Calculated properties

Calculations on the (210) surface of GaBi2Te (space group P4/mmm) with r²SCAN+rVV10 (remark: perhaps lowered by a distortion) yield an E_surf of 0.31 J/m^2.

With r2SCAN meta-GGA, we obtain for GaRu₃Ge₂ (space group No. 123) a V/N of 13.5 Å^3/atom.

Calculations on Ba₂OTe (space group No. 129) with HSE06 hybrid DFT yield a smallest HSE06 direct gap between the first and second conduction bands near the band edge (up to 5 eV) of 0.80 eV and a heavier of the HSE06 electron and hole DOS masses of 1.414 mₑ.

With r²SCAN+D4, with independent particles, we obtain for 1T-SiTe2 (space group P-3m1) a film extinction coefficient at 193 nm of 2.23 and a film n at 193 nm of 1.33.

With r2SCAN meta-GGA, we obtain for PtLu (space group No. 62) a V/N of 20.7 Å^3/atom.

With HSE06 hybrid DFT, we obtain for beta-vanadium oxysulfate (space group No. 62) a calculated E_g (direct) of 3.43 eV.

Calculations on strontium nitride iodide (space group No. 166) with r²SCAN+rVV10 yield a magnetization M of 0.00 μB/atom.

Calculations on SnZnMgO₄ (space group No. 91) with r2SCAN meta-GGA yield a density of 5.64 g cm⁻³, a decomposition energy (negative if stable) of -16 meV per atom and a cohesive energy of 4.68 eV per atom.

Calculations on Ge₃P₄ (space group No. 215) with r²SCANh yield a static dielectric constant of 14.0.

With r²SCAN, from the Fermi surface, we obtain for CuLuGe (space group No. 187) a ⟨ω_p⟩ of 5.48 eV.

Calculations on BeZnSn2As4 (space group I-4) with HSE06 hybrid DFT yield a formation energy of -0.24 eV per atom.

Calculations on anti-Th3P4-type Bi₃La₄ with hybrid HSE06, quasi-harmonic to first order yield an average linear thermal expansion coefficient at room temperature (HSE06) of 10.6 ×10⁻⁶ K⁻¹, a HSE06 average coefficient of linear thermal expansion between 300 and 1000 K of 10.2 ×10⁻⁶ K⁻¹, an average Grüneisen parameter at room temperature (HSE06) of 1.35 and a thermal pressure coefficient γ_V at room temperature calculated with HSE06 of 1.63 MPa/K.

With r²SCAN, from the Fermi surface, we obtain for TiZr₂N (space group No. 194) a ⟨ω_p⟩ of 3.27 eV.

Calculations on Sn₂BeMgAs₄ (space group No. 82) with HSE06 hybrid DFT yield a smallest HSE06 direct gap between the first and second conduction bands near the band edge (up to 5 eV) of 0.39 eV.

With r2SCAN meta-GGA, we obtain for SnFeCu₆S₈ (space group No. 216) a 1/α at 30.4 nm (TDDFT) of 47.9 nm, a 1/α at 58.4 nm (TDDFT) of 13.1 nm, a reflectivity at 30.4 nm (TDDFT) of 0.26 % and a reflectivity at 58.4 nm (TDDFT) of 9.5 %.

Calculations on CrGeO₄ (space group No. 12) with r²SCAN+U yield a largest local moment of 1.79 μB, a μ_0M of 0.41 T, an absolute spin polarisation at the Fermi level of 100 % and an energy of the lowest non-ferromagnetic order relative to the ferromagnetic state of 6 meV per magnetic atom.